Relaxed structures from a DFT study of these cases:
- an N vacancy with added F near the interface of Si2N2O on Si(001)
- an N vacancy near the interface of Si2N2O on Si(001)

They can include metastable forms and reference structures, such as a clean host or a free molecule. Learned potentials proposed many of the starting structures, and made any amorphous part.

A periodic cell (FH8N49O25Si161, charge -2), relaxed in r2SCAN:
244
Lattice="11.5491 0 0 0 11.5491 0 -0.0578 0.2343 28.0609" pbc="T T T"
O 7.378 7.477 0.104
N 11.327 0.225 0.176
N 3.509 3.336 0.36
Si 9.503 3.899 0.724
Si 6.548 11.481 0.692
Si 1.382 0.338 0.899
Si 5.11 3.697 0.922
Si 5.911 7.627 0.865
Si 1.379 7.781 0.898
Si 9.705 0.091 0.996
Si 10.492 7.804 0.986
Si 2.083 4.025 1.143
Si 1.904 9.812 2.036
Si 5.821 1.81 2.111
Si 9.633 5.865 2.072
Si 5.97 9.637 2.101
Si 5.598 5.706 2.181
Si 9.529 2.056 2.257
Si 9.762 9.664 2.252
Si 1.675 2.091 2.415
Si 1.929 5.988 2.355
Si 7.654 5.808 3.441
Si 3.901 9.754 3.37
Si 3.809 1.917 3.484
Si 7.629 1.984 3.597
Si 11.482 5.775 3.59
Si 7.792 9.611 3.57
Si 0.1 9.745 3.611
Si 11.364 2.04 3.745
Si 3.831 5.926 3.68
Si 3.831 3.881 4.866
Si 7.673 3.935 4.898
Si 7.684 7.696 4.91
Si 11.538 7.763 4.909
Si 3.864 7.893 4.904
Si 3.826 11.588 4.878
Si 7.698 11.572 4.911
Si 11.513 0.068 5.009
Si 11.477 3.948 5.046
Si 5.74 3.935 6.245
Si 5.749 11.598 6.247
Si 1.925 0.065 6.294
Si 1.926 3.895 6.271
Si 9.543 3.935 6.338
Si 9.609 7.745 6.287
Si 1.925 7.781 6.266
Si 5.761 7.796 6.285
Si 9.581 11.585 6.33
Si 1.916 1.991 7.647
Si 5.749 1.997 7.591
Si 1.934 5.829 7.613
Si 5.723 5.844 7.627
Si 9.581 1.984 7.654
Si 9.588 5.845 7.684
Si 1.894 9.691 7.653
Si 5.749 9.711 7.651
Si 9.575 9.664 7.677
Si 3.842 2.016 8.986
Si 7.647 1.985 8.983
Si 11.524 1.997 8.995
Si 0.006 5.805 8.988
Si 3.816 5.818 9.016
Si 7.64 5.847 9.005
Si 3.822 9.702 9.02
Si 7.646 9.695 9.03
Si 11.525 9.681 9.021
Si 7.644 3.899 10.343
Si 0 7.721 10.34
Si 3.817 7.749 10.346
Si 3.824 0.117 10.358
Si -0.013 3.899 10.394
Si 3.805 3.898 10.406
Si 7.634 7.76 10.367
Si 7.641 11.634 10.372
Si 11.524 11.634 10.36
Si 9.6 7.719 11.648
Si 1.904 0.159 11.725
Si 5.748 3.888 11.736
Si 9.564 3.9 11.697
Si 1.915 7.74 11.716
Si 5.711 7.714 11.725
Si 9.584 11.626 11.694
Si 5.722 0.107 11.751
Si 1.886 3.906 11.814
Si 9.561 5.827 13.04
Si 1.909 9.736 12.965
Si 5.66 9.674 13.004
Si 9.629 9.651 12.963
Si 9.589 1.986 13.074
Si 5.718 5.781 13.105
Si 5.725 2.021 13.179
Si 1.917 5.861 13.155
Si 1.871 1.996 13.257
Si 7.654 9.562 14.202
Si 0.013 9.827 14.303
Si 7.654 5.784 14.44
Si 11.479 5.959 14.414
Si 3.746 9.7 14.399
Si 7.713 1.965 14.488
Si 3.837 1.988 14.645
Si 11.404 2.013 14.58
Si 3.838 5.784 14.563
Si 11.46 7.976 15.649
Si 7.666 11.401 15.584
Si 7.56 7.759 15.71
Si 11.48 4.077 15.79
Si 3.776 7.793 15.758
Si 7.781 3.914 15.889
Si 3.812 11.508 15.913
Si 11.448 11.553 15.9
Si 3.746 3.914 16.095
Si 1.765 6.991 16.582
Si 1.853 0.897 16.894
Si 9.508 8.278 16.862
Si 5.853 10.72 16.894
Si 5.642 8.213 17.06
Si 5.857 3.662 17.219
Si 9.385 11.163 17.153
Si 1.687 4.357 17.296
Si 9.709 4.449 17.288
O 9.311 1.038 18.029
N 1.542 5.974 18
N 9.092 9.634 18.047
N 6.096 2.2 18.285
H 9.978 3.414 18.308
F 1.837 9.584 18.27
Si 9.797 6.654 18.413
O 5.358 7.313 18.438
O 1.268 3.365 18.573
N 6.274 4.707 18.613
Si 6.189 0.51 18.731
N 1.679 0.578 18.797
N 8.289 7.18 19.092
Si 5.455 6 19.4
Si 1.344 10.516 19.448
Si 8.856 1.504 19.502
Si 6.611 3.298 19.518
N 11.095 7.228 19.529
Si 8.317 8.873 19.468
Si 1.621 2.211 19.607
Si 1.115 6.526 19.613
N 4.893 11.259 19.661
Si 3.405 0.44 19.811
N 7.527 0.491 19.892
N 3.331 2.131 19.915
N 4.04 5.187 19.94
H 7.93 6.68 19.899
O 6.835 9.404 19.945
N 8.208 3.043 20.012
O 0.002 9.912 20.04
N 2.366 7.47 20.344
O 10.134 1.24 20.477
Si 4.067 3.554 20.634
Si 10.909 8.514 20.656
N 2.507 10.77 20.654
O 5.65 3.171 20.839
N 1.159 5.272 20.772
O 6.246 6.467 20.82
Si 5.539 10.002 20.78
N 9.273 8.829 20.921
N 0.813 2.461 21.121
Si 2.843 5.71 21.114
N 4.747 8.611 21.475
Si 7.514 0.338 21.601
Si 10.812 2.11 21.68
Si 8.395 3.279 21.722
Si 1.345 3.968 21.823
N 3.027 4.003 21.839
Si 3.077 8.082 21.769
O 10.003 3.528 21.86
N 6.057 11.129 22.015
Si 5.913 7.443 22.102
O 0.024 8.273 22.131
H 7.625 4.424 22.183
Si 2.425 10.782 22.325
N 8.736 10.982 22.351
N 8.036 1.768 22.519
Si 8.716 9.293 22.464
N 3.031 6.575 22.596
N 7.204 8.461 22.726
O 3.637 11.69 22.801
N 2.576 9.241 22.94
O 1.065 11.412 22.883
Si 5.169 0.299 23.255
N 10.737 1.427 23.277
Si 9.13 0.711 23.439
N 5.195 2.008 23.406
H 6.055 2.536 23.374
N 0.823 4.271 23.495
N 5.397 6.383 23.474
H 6.823 8.806 23.609
Si 11.144 8.081 23.697
Si 0.816 1.085 23.916
O 7.962 6.069 23.865
N 10.561 6.506 23.911
N 9.768 9.124 23.903
N 2.219 2.103 23.972
Si 3.783 5.942 23.986
Si 3.898 2.584 24.308
N 3.532 4.279 24.45
Si 11.342 5.124 24.464
Si 6.54 5.96 24.61
Si 2.24 9.327 24.605
Si 1.923 3.656 24.664
Si 9.233 5.96 24.807
N 0.915 8.204 24.82
H 1.854 10.669 24.947
N 5.443 11.332 24.851
N 8.521 11.549 24.923
N 9.887 4.37 25.028
O 6.576 4.456 25.222
H 5.217 10.393 25.156
Si 9.226 10.02 25.274
O 0.591 0.705 25.482
N 3.226 6.721 25.453
O 3.527 9.243 25.672
O 6.453 7.088 25.792
N 0.626 5.585 25.941
Si 1.53 6.99 25.887
N 4.132 2.053 25.983
Si 5.425 0.959 26.092
O 8.094 9.179 26.1
N 6.868 1.943 26.16
O 8.945 6.692 26.234
N 9.795 1.734 26.323
N 1.643 3.266 26.336
O 10.426 10.484 26.283
Si 8.262 0.968 26.38
Si 9.768 3.434 26.446
Si 10.982 0.473 26.552
Si 6.885 3.615 26.599
Si 7.72 7.695 26.605
Si 3.583 7.921 26.638
Si 2.945 2.441 27.147
Si 0.797 4.431 27.269
N 8.376 3.88 27.368
N 2.011 7.721 27.384
O 5.447 11.649 27.485
O 5.785 4.227 27.574
H 10.025 8.191 27.639
N 10.796 3.955 27.707
O 4.74 8.027 27.729
O 2.398 1.025 27.791
N 8.147 0.278 28.014

A periodic cell (FH8N49O25Si161, charge -1, net moment 1 μB), relaxed in r2SCAN:
244
Lattice="11.5491 0 0 0 11.5491 0 -0.0578 0.2343 28.0609" pbc="T T T"
O 7.379 7.476 0.103
N 11.324 0.226 0.178
N 3.509 3.335 0.366
Si 9.502 3.899 0.721
Si 6.547 11.481 0.69
Si 1.38 0.339 0.899
Si 5.111 3.698 0.92
Si 5.912 7.628 0.861
Si 1.381 7.782 0.897
Si 9.703 0.091 0.994
Si 10.491 7.804 0.985
Si 2.081 4.024 1.144
Si 1.903 9.813 2.037
Si 5.821 1.81 2.11
Si 9.633 5.864 2.071
Si 5.971 9.636 2.101
Si 5.597 5.707 2.181
Si 9.527 2.056 2.257
Si 9.762 9.664 2.251
Si 1.673 2.089 2.416
Si 1.93 5.987 2.355
Si 7.653 5.807 3.441
Si 3.901 9.753 3.37
Si 3.809 1.913 3.483
Si 7.627 1.984 3.598
Si 11.481 5.772 3.589
Si 7.792 9.609 3.571
Si 0.098 9.745 3.611
Si 11.361 2.039 3.745
Si 3.831 5.925 3.68
Si 3.832 3.879 4.863
Si 7.672 3.935 4.897
Si 7.683 7.695 4.908
Si 11.537 7.761 4.906
Si 3.862 7.892 4.901
Si 3.826 11.586 4.877
Si 7.698 11.572 4.911
Si 11.511 0.068 5.008
Si 11.475 3.947 5.046
Si 5.739 3.932 6.244
Si 5.75 11.597 6.248
Si 1.924 0.063 6.29
Si 1.926 3.892 6.267
Si 9.541 3.932 6.337
Si 9.609 7.742 6.284
Si 1.923 7.779 6.262
Si 5.76 7.796 6.282
Si 9.579 11.583 6.331
Si 1.916 1.989 7.643
Si 5.75 1.996 7.594
Si 1.933 5.826 7.607
Si 5.721 5.843 7.623
Si 1.893 9.688 7.649
Si 9.577 1.982 7.658
Si 9.586 5.842 7.682
Si 5.749 9.708 7.652
Si 9.574 9.66 7.677
Si 3.839 2.014 8.985
Si 7.645 1.98 8.992
Si 11.524 1.992 8.991
Si 0.007 5.801 8.98
Si 3.814 5.815 9.01
Si 7.638 5.844 8.999
Si 3.819 9.701 9.016
Si 7.646 9.693 9.031
Si 11.525 9.677 9.017
Si 7.643 3.901 10.343
Si -0.001 7.715 10.334
Si 3.814 7.746 10.34
Si 3.822 0.115 10.356
Si -0.012 3.895 10.387
Si 3.803 3.898 10.404
Si 7.628 7.755 10.363
Si 7.639 11.627 10.38
Si 11.522 11.63 10.355
Si 9.599 7.72 11.641
Si 1.902 0.157 11.719
Si 5.745 3.879 11.736
Si 9.568 3.891 11.695
Si 1.912 7.742 11.714
Si 5.704 7.716 11.723
Si 9.587 11.622 11.695
Si 5.716 0.1 11.755
Si 1.883 3.892 11.813
Si 9.546 5.825 13.028
Si 9.625 9.646 12.963
Si 1.904 9.736 12.96
Si 5.652 9.669 13.013
Si 9.593 1.981 13.078
Si 5.73 5.779 13.097
Si 1.915 5.854 13.142
Si 5.724 2.013 13.181
Si 1.87 1.987 13.257
Si 7.65 9.562 14.203
Si 0.014 9.819 14.304
Si 7.655 5.775 14.448
Si 11.455 5.94 14.38
Si 3.729 9.693 14.404
Si 7.713 1.955 14.488
Si 3.856 5.746 14.534
Si 3.832 1.973 14.642
Si 11.41 2.01 14.583
Si 11.471 7.951 15.633
Si 7.658 11.396 15.59
Si 3.766 7.752 15.733
Si 7.563 7.757 15.708
Si 11.478 4.082 15.79
Si 7.784 3.899 15.892
Si 3.805 11.501 15.921
Si 11.437 11.547 15.899
Si 3.755 3.896 16.093
Si 1.777 7.29 16.814
Si 1.839 0.883 16.897
Si 9.516 8.254 16.866
Si 5.844 10.712 16.899
Si 5.633 8.197 17.059
Si 5.863 3.657 17.226
Si 9.379 11.157 17.155
Si 1.696 4.37 17.301
Si 9.711 4.439 17.298
O 9.315 1.029 18.03
N 1.551 5.996 17.981
N 9.099 9.618 18.035
N 6.098 2.195 18.282
H 9.995 3.393 18.301
F 1.879 9.64 18.28
Si 9.794 6.638 18.425
O 5.35 7.303 18.434
O 1.279 3.384 18.567
N 6.277 4.703 18.613
Si 6.189 0.506 18.737
N 1.658 0.605 18.791
N 8.286 7.175 19.092
Si 5.457 5.994 19.405
Si 8.861 1.499 19.505
Si 6.616 3.293 19.519
N 11.095 7.22 19.53
Si 8.317 8.868 19.468
Si 1.335 10.549 19.457
Si 1.621 2.225 19.606
Si 1.115 6.52 19.623
N 4.892 11.261 19.666
Si 3.412 0.452 19.827
N 7.53 0.488 19.89
N 3.332 2.141 19.908
N 4.041 5.184 19.937
H 7.923 6.679 19.9
O 6.833 9.404 19.933
N 8.214 3.04 20.008
O 0.001 9.907 20.02
N 2.366 7.471 20.338
O 10.141 1.238 20.475
Si 4.072 3.556 20.638
Si 10.91 8.514 20.654
N 2.494 10.8 20.662
O 5.654 3.167 20.837
N 1.164 5.266 20.769
O 6.248 6.467 20.818
Si 5.544 9.999 20.784
N 9.274 8.83 20.916
N 0.814 2.467 21.117
Si 2.848 5.707 21.116
N 4.747 8.609 21.469
Si 7.517 0.338 21.603
Si 10.814 2.111 21.681
Si 8.397 3.28 21.721
Si 1.349 3.966 21.832
N 3.031 4.005 21.841
Si 3.077 8.084 21.768
O 10.005 3.53 21.855
N 6.06 11.129 22.016
Si 5.914 7.442 22.104
O 0.026 8.276 22.127
H 7.626 4.427 22.176
Si 2.424 10.791 22.334
N 8.741 10.983 22.348
N 8.039 1.768 22.516
Si 8.718 9.294 22.464
N 3.031 6.577 22.593
N 7.204 8.465 22.719
O 3.641 11.698 22.795
N 2.579 9.245 22.937
O 1.063 11.415 22.891
Si 5.172 0.302 23.257
N 10.739 1.432 23.278
Si 9.133 0.712 23.439
N 5.197 2.012 23.406
H 6.06 2.536 23.393
N 0.826 4.275 23.496
N 5.397 6.384 23.472
H 6.823 8.811 23.602
Si 11.145 8.082 23.696
Si 0.816 1.089 23.922
O 7.961 6.071 23.861
N 10.561 6.507 23.907
N 9.769 9.124 23.9
N 2.219 2.108 23.971
Si 3.783 5.945 23.988
Si 3.899 2.586 24.31
N 3.533 4.281 24.45
Si 11.341 5.126 24.464
Si 6.54 5.96 24.61
Si 2.242 9.328 24.604
Si 1.925 3.66 24.668
Si 9.233 5.962 24.804
N 0.917 8.205 24.816
H 1.858 10.671 24.945
N 5.443 11.333 24.852
N 8.521 11.55 24.921
N 9.887 4.371 25.026
O 6.577 4.456 25.22
H 5.221 10.393 25.155
Si 9.227 10.02 25.273
O 0.593 0.709 25.487
N 3.225 6.724 25.452
O 3.528 9.244 25.671
O 6.452 7.089 25.791
N 0.626 5.586 25.941
Si 1.529 6.992 25.886
N 4.132 2.055 25.984
Si 5.424 0.96 26.094
O 8.094 9.179 26.098
N 6.867 1.943 26.161
O 8.945 6.692 26.231
N 9.794 1.735 26.323
N 1.645 3.268 26.338
O 10.427 10.485 26.282
Si 8.261 0.969 26.378
Si 9.768 3.435 26.444
Si 10.981 0.474 26.553
Si 6.884 3.616 26.598
Si 7.72 7.696 26.603
Si 3.583 7.923 26.638
Si 2.945 2.441 27.149
Si 0.795 4.433 27.269
N 8.376 3.881 27.368
N 2.01 7.723 27.384
O 5.444 11.648 27.486
O 5.785 4.229 27.573
H 10.028 8.188 27.636
N 10.796 3.956 27.707
O 4.738 8.029 27.731
O 2.398 1.026 27.794
N 8.146 0.278 28.015

A periodic cell (FH8N49O25Si161), relaxed in r2SCAN:
244
Lattice="11.5491 0 0 0 11.5491 0 -0.0578 0.2343 28.0609" pbc="T T T"
O 7.367 7.473 0.112
N 11.33 0.218 0.155
N 3.504 3.33 0.36
Si 9.483 3.892 0.715
Si 6.54 11.466 0.655
Si 1.379 0.327 0.895
Si 5.108 3.696 0.91
Si 5.897 7.636 0.863
Si 1.367 7.778 0.907
Si 9.705 0.094 0.977
Si 10.479 7.812 0.992
Si 2.079 4.021 1.144
Si 1.897 9.816 2.045
Si 5.813 1.806 2.091
Si 9.62 5.869 2.066
Si 5.965 9.649 2.099
Si 5.585 5.713 2.174
Si 9.524 2.058 2.251
Si 9.761 9.681 2.253
Si 1.667 2.088 2.412
Si 1.923 5.986 2.36
Si 7.644 5.829 3.437
Si 3.9 9.777 3.376
Si 3.808 1.931 3.481
Si 7.619 1.998 3.585
Si 11.471 5.79 3.591
Si 7.788 9.639 3.569
Si 0.093 9.769 3.618
Si 11.357 2.061 3.744
Si 3.829 5.943 3.682
Si 3.831 0.067 4.887
Si 7.697 0.052 4.915
Si 3.834 3.9 4.867
Si 7.669 3.955 4.889
Si 7.683 7.724 4.904
Si 11.534 7.787 4.907
Si 3.867 7.917 4.903
Si 11.51 0.098 5.016
Si 11.473 3.969 5.049
Si 1.926 0.103 6.297
Si 5.757 0.092 6.262
Si 9.576 0.079 6.341
Si 1.927 3.926 6.27
Si 5.744 3.968 6.25
Si 9.536 3.968 6.338
Si 1.925 7.817 6.261
Si 5.767 7.837 6.287
Si 9.606 7.785 6.284
Si 5.764 2.044 7.617
Si 1.94 5.867 7.604
Si 5.734 5.887 7.627
Si 1.922 2.031 7.655
Si 9.576 2.031 7.674
Si 9.59 5.888 7.679
Si 1.898 9.728 7.652
Si 9.576 9.706 7.684
Si 5.761 9.753 7.663
Si 11.528 2.046 9.002
Si 3.847 2.068 8.998
Si 7.656 2.051 9.032
Si 0.012 5.857 8.975
Si 3.822 5.872 9.006
Si 7.652 5.909 9.01
Si -0.019 9.729 9.021
Si 3.827 9.752 9.019
Si 7.656 9.757 9.053
Si 0.007 7.77 10.336
Si 3.821 7.801 10.342
Si -0.018 0.133 10.363
Si 7.66 0.144 10.415
Si 3.838 0.166 10.363
Si -0.005 3.962 10.388
Si 3.818 3.966 10.406
Si 7.667 3.992 10.383
Si 7.643 7.819 10.382
Si 9.618 0.134 11.734
Si 1.915 0.215 11.72
Si 9.604 3.988 11.74
Si 1.919 7.818 11.716
Si 5.709 7.788 11.731
Si 9.619 7.787 11.66
Si 5.723 0.163 11.778
Si 1.894 3.983 11.803
Si 5.75 3.989 11.758
Si 5.668 9.724 13.037
Si 9.651 9.698 13.001
Si 1.913 9.807 12.978
Si 9.626 2.061 13.106
Si 1.918 5.938 13.146
Si 5.723 5.888 13.148
Si 9.583 5.927 13.094
Si 1.894 2.076 13.22
Si 5.77 2.108 13.167
Si 7.665 9.573 14.222
Si 11.504 6.087 14.444
Si 3.738 9.779 14.421
Si 0.042 9.878 14.352
Si 7.737 1.991 14.499
Si 7.665 5.827 14.484
Si 3.863 2.156 14.572
Si 11.468 2.156 14.581
Si 3.828 5.907 14.574
Si 7.662 11.419 15.579
Si 3.91 0.155 15.795
Si -0.03 4.221 15.827
Si 7.595 7.789 15.763
Si 0.047 8.067 15.795
Si 11.38 0.141 15.861
Si 7.793 3.919 15.897
Si 3.686 7.886 15.854
Si 3.804 4.045 16.088
Si 9.569 8.252 16.923
Si 5.848 10.753 16.886
Si 1.87 0.191 17.01
Si 5.629 8.195 17.094
Si 5.883 3.68 17.242
Si 9.358 11.169 17.163
Si 9.705 4.429 17.299
Si 1.759 4.534 17.334
Si 1.82 7.738 17.38
F 2.095 10.153 17.361
O 9.262 1.046 18.007
N 9.098 9.634 18.042
N 1.637 6.105 18.101
N 6.077 2.207 18.281
H 10.047 3.364 18.265
O 1.434 3.46 18.536
Si 9.748 6.565 18.458
O 5.299 7.265 18.462
N 1.879 0.751 18.615
N 6.3 4.7 18.639
Si 6.144 0.507 18.739
N 8.246 7.178 19.066
Si 5.473 5.962 19.448
Si 8.839 1.466 19.502
Si 1.73 2.218 19.508
Si 6.647 3.273 19.521
Si 8.306 8.87 19.46
Si 1.716 9.106 19.509
N 4.844 11.186 19.59
Si 3.278 0.282 19.669
Si 1.067 6.371 19.747
N 10.979 6.89 19.701
O 0.138 9.451 19.822
N 7.489 0.48 19.883
H 7.867 6.702 19.88
O 6.815 9.376 19.92
N 3.379 1.997 20.016
N 8.246 3.024 19.989
N 4.094 5.096 20.04
O 10.121 1.153 20.442
N 2.123 7.693 20.423
N 2.493 10.441 20.426
Si 4.132 3.361 20.709
Si 10.858 8.328 20.678
Si 5.499 9.971 20.737
O 6.281 6.434 20.842
O 5.732 3.105 20.868
N 1.311 5.191 20.885
N 9.26 8.802 20.909
N 0.823 2.417 21.017
Si 2.98 5.42 21.292
N 4.73 8.533 21.439
Si 7.483 0.307 21.597
Si 10.835 2.023 21.615
Si 8.432 3.245 21.712
O 10.046 3.454 21.821
Si 3.087 8.034 21.842
Si 1.367 3.805 21.883
N 3.083 3.821 21.931
N 6.024 11.086 21.977
Si 5.923 7.41 22.12
Si 2.377 10.68 22.121
H 7.7 4.415 22.171
O -0.022 8.198 22.159
N 8.707 10.949 22.333
N 8.03 1.74 22.501
Si 8.705 9.266 22.462
O 3.583 11.66 22.509
N 3.052 6.508 22.588
N 7.191 8.44 22.73
O 1.073 11.376 22.744
N 2.58 9.22 22.94
Si 5.058 0.267 23.156
N 10.75 1.355 23.222
N 5.134 1.975 23.349
Si 9.127 0.677 23.414
H 6.036 2.433 23.375
N 0.808 4.183 23.505
N 5.392 6.35 23.488
H 6.815 8.795 23.612
Si 11.117 8.05 23.727
Si 0.825 0.997 23.858
O 7.963 6.05 23.879
N 10.559 6.469 23.933
N 9.748 9.097 23.904
N 2.213 2.045 23.968
Si 3.789 5.915 24.042
Si 3.883 2.56 24.306
N 3.495 4.255 24.483
Si 11.335 5.077 24.459
Si 6.543 5.925 24.623
Si 2.21 9.344 24.599
Si 1.895 3.59 24.705
Si 9.23 5.928 24.829
N 0.903 8.197 24.827
N 5.296 11.315 24.768
H 1.831 10.693 24.887
N 8.503 11.521 24.903
N 9.88 4.335 25.029
H 5.139 10.365 25.079
O 6.564 4.412 25.204
Si 9.203 9.995 25.274
O 0.565 0.64 25.426
N 3.222 6.734 25.454
O 3.472 9.259 25.687
O 6.444 7.042 25.812
N 0.657 5.536 25.917
Si 1.519 6.974 25.89
Si 5.401 0.917 26.044
N 4.13 2.043 25.981
N 6.85 1.903 26.122
O 8.067 9.15 26.089
N 9.793 1.705 26.299
O 8.942 6.666 26.252
O 10.4 10.456 26.286
Si 8.254 0.945 26.358
N 1.616 3.198 26.364
Si 9.76 3.399 26.446
Si 10.977 0.442 26.528
Si 6.869 3.572 26.584
Si 7.71 7.669 26.614
Si 3.56 7.937 26.649
Si 2.951 2.414 27.16
Si 0.788 4.401 27.274
N 8.36 3.835 27.36
N 1.993 7.701 27.392
O 5.465 11.588 27.425
O 5.779 4.207 27.557
H 10.017 8.204 27.643
N 10.78 3.947 27.703
O 4.728 8.051 27.725
O 2.426 0.992 27.806
N 8.144 0.272 28.001

A periodic cell (FH8N49O25Si161, charge +1, net moment 1 μB), relaxed in r2SCAN:
244
Lattice="11.5491 0 0 0 11.5491 0 -0.0578 0.2343 28.0609" pbc="T T T"
O 7.36 7.479 0.103
N 11.322 0.232 0.176
N 3.5 3.336 0.371
Si 9.488 3.91 0.723
Si 6.537 11.483 0.68
Si 1.379 0.334 0.899
Si 5.103 3.703 0.923
Si 5.896 7.632 0.867
Si 1.362 7.774 0.911
Si 9.697 0.096 0.992
Si 10.476 7.805 0.988
Si 2.074 4.025 1.154
Si 1.896 9.809 2.039
Si 5.815 1.81 2.104
Si 9.62 5.869 2.077
Si 5.962 9.642 2.1
Si 5.586 5.71 2.184
Si 9.754 9.669 2.25
Si 9.521 2.061 2.252
Si 1.668 2.085 2.417
Si 1.921 5.986 2.367
Si 7.643 5.81 3.443
Si 3.896 9.752 3.372
Si 3.806 1.913 3.481
Si 7.621 1.985 3.591
Si 11.471 5.772 3.594
Si 7.785 9.612 3.568
Si 0.09 9.742 3.612
Si 11.354 2.038 3.742
Si 3.826 5.925 3.687
Si 3.831 3.877 4.864
Si 7.668 3.933 4.893
Si 7.68 7.697 4.908
Si 11.53 7.76 4.91
Si 3.863 7.893 4.908
Si 3.825 11.587 4.876
Si 7.695 11.574 4.905
Si 11.508 0.068 5.006
Si 11.472 3.944 5.046
Si 5.74 3.931 6.244
Si 5.751 11.599 6.244
Si 1.922 0.062 6.285
Si 1.925 3.888 6.264
Si 9.537 3.929 6.333
Si 9.602 7.741 6.288
Si 1.921 7.778 6.262
Si 5.764 7.795 6.289
Si 9.576 11.584 6.326
Si 1.917 1.986 7.639
Si 5.755 1.996 7.594
Si 1.935 5.821 7.603
Si 5.73 5.837 7.627
Si 1.894 9.689 7.645
Si 9.578 1.982 7.653
Si 9.583 5.836 7.681
Si 5.756 9.713 7.652
Si 9.572 9.664 7.675
Si 3.842 2.011 8.979
Si 7.65 1.98 8.993
Si 11.525 1.989 8.983
Si 0.007 5.794 8.972
Si 3.819 5.811 9.003
Si 7.645 5.831 9.015
Si 3.824 9.701 9.008
Si 7.651 9.703 9.039
Si 11.525 9.677 9.009
Si 3.833 0.113 10.349
Si -0.001 7.712 10.317
Si 3.822 7.745 10.325
Si 11.525 11.629 10.348
Si 7.653 0.092 10.393
Si -0.011 3.889 10.38
Si 3.812 3.894 10.397
Si 7.654 3.883 10.368
Si 7.638 7.758 10.357
Si 9.609 7.716 11.633
Si 1.909 0.153 11.702
Si 9.591 3.876 11.719
Si 1.914 7.741 11.687
Si 5.712 7.708 11.707
Si 9.607 11.626 11.71
Si 5.72 0.1 11.758
Si 1.89 3.899 11.795
Si 5.74 3.864 11.75
Si 1.908 9.733 12.936
Si 9.547 5.827 13.024
Si 9.63 9.639 12.959
Si 5.684 9.659 12.995
Si 9.62 1.967 13.128
Si 5.752 5.779 13.086
Si 1.918 5.861 13.117
Si 1.884 1.989 13.229
Si 5.734 1.998 13.211
Si 7.663 9.529 14.206
Si 0.027 9.81 14.288
Si 11.462 5.961 14.355
Si 3.747 9.671 14.351
Si 7.724 1.934 14.514
Si 3.866 5.764 14.49
Si 7.666 5.756 14.453
Si 3.806 2 14.649
Si 11.481 2.053 14.614
Si 11.459 7.959 15.64
Si 7.659 11.363 15.584
Si 7.581 7.73 15.721
Si 3.806 7.758 15.711
Si 11.507 4.152 15.812
Si 7.801 3.879 15.897
Si 3.876 11.47 15.867
Si 11.381 11.535 15.898
Si 3.801 3.962 16.078
Si 1.802 7.302 16.765
Si 9.522 8.214 16.905
Si 5.872 10.682 16.924
Si 5.652 8.167 17.075
Si 1.849 11.636 17.079
Si 5.886 3.66 17.231
Si 9.345 11.121 17.183
Si 9.715 4.401 17.307
Si 1.757 4.481 17.295
O 9.293 1.004 18.019
N 1.65 6.087 18.033
N 9.088 9.586 18.051
F 2.037 9.687 18.203
N 6.084 2.193 18.277
H 10.06 3.342 18.278
Si 9.759 6.566 18.449
O 5.319 7.272 18.446
O 1.4 3.433 18.508
N 1.926 0.737 18.631
N 6.302 4.694 18.623
Si 6.167 0.503 18.745
N 8.262 7.149 19.101
Si 5.508 5.979 19.434
Si 8.863 1.473 19.503
Si 1.712 2.24 19.52
Si 6.65 3.272 19.511
Si 8.297 8.845 19.482
N 11.029 7.025 19.62
N 4.856 11.22 19.619
Si 3.334 0.38 19.732
Si 1.117 6.516 19.659
Si 1.66 9.485 19.787
N 7.51 0.487 19.887
H 7.922 6.669 19.93
O 6.819 9.396 19.93
O 0.07 9.62 19.925
N 3.375 2.077 20.006
N 8.248 3.029 19.978
N 4.115 5.145 20.017
N 2.131 7.922 20.296
O 10.146 1.196 20.455
N 2.489 10.693 20.629
Si 4.136 3.434 20.701
Si 10.843 8.378 20.697
N 1.344 5.32 20.808
O 6.28 6.479 20.836
Si 5.528 10.018 20.768
O 5.726 3.131 20.857
N 9.238 8.796 20.936
N 0.815 2.501 21.011
Si 3.005 5.483 21.261
N 4.738 8.597 21.436
Si 7.504 0.346 21.604
Si 10.835 2.089 21.631
Si 8.426 3.28 21.7
O 10.038 3.518 21.807
Si 1.35 3.922 21.839
Si 3.095 8.137 21.814
N 3.068 3.897 21.905
N 6.036 11.147 21.998
H 7.678 4.45 22.135
Si 5.921 7.453 22.118
O -0.01 8.217 22.16
Si 2.425 10.813 22.316
N 8.73 10.989 22.337
N 8.043 1.779 22.499
N 3.054 6.599 22.526
Si 8.698 9.305 22.484
O 3.625 0.212 22.718
N 7.177 8.49 22.741
O 1.071 11.445 22.864
N 2.596 9.277 22.978
Si 5.145 0.344 23.232
N 10.747 1.438 23.243
Si 9.137 0.722 23.428
N 5.175 2.056 23.392
H 6.055 2.549 23.468
N 0.814 4.28 23.467
N 5.383 6.393 23.469
H 6.803 8.822 23.632
Si 11.109 8.081 23.734
Si 0.812 1.106 23.918
O 7.944 6.07 23.857
N 10.535 6.507 23.926
N 9.747 9.134 23.909
N 2.201 2.142 23.974
Si 3.778 5.985 24.008
Si 3.878 2.618 24.32
Si 11.318 5.118 24.446
N 3.501 4.328 24.461
Si 6.528 5.967 24.617
Si 2.203 9.365 24.645
Si 1.896 3.693 24.7
Si 9.208 5.952 24.815
N 0.889 8.221 24.831
N 5.403 11.363 24.821
H 1.793 10.705 24.943
N 8.513 11.565 24.909
N 9.872 4.363 25.018
H 5.229 10.412 25.12
O 6.554 4.463 25.22
Si 9.21 10.036 25.283
N 3.209 6.799 25.416
O 0.575 0.723 25.475
O 3.467 9.307 25.73
O 6.435 7.109 25.779
N 0.666 5.549 25.893
Si 1.512 6.997 25.884
N 4.124 2.079 25.983
Si 5.411 0.972 26.086
N 6.856 1.953 26.148
O 8.078 9.189 26.1
O 8.919 6.689 26.234
N 9.787 1.742 26.32
O 10.418 10.495 26.28
Si 8.251 0.981 26.377
N 1.63 3.251 26.355
Si 9.755 3.439 26.448
Si 10.974 0.484 26.555
Si 6.87 3.622 26.601
Si 7.702 7.705 26.607
Si 3.554 7.96 26.657
Si 2.939 2.437 27.162
Si 0.79 4.43 27.278
N 8.363 3.886 27.366
N 1.989 7.696 27.392
O 5.441 11.647 27.466
O 5.771 4.238 27.572
H 10.02 8.183 27.636
N 10.78 3.983 27.699
O 4.721 8.034 27.732
O 2.404 1.014 27.795
N 8.138 0.285 28.007
